Si2Ge5C (P-42m) by revPBE (remark: doubtful: it includes the strain energy of another functional's geometry) → enthalpy of mixing ΔH_mix from the P-43m end members Si₃Ge₅ and Ge₅C₃ 90.03 meV per atom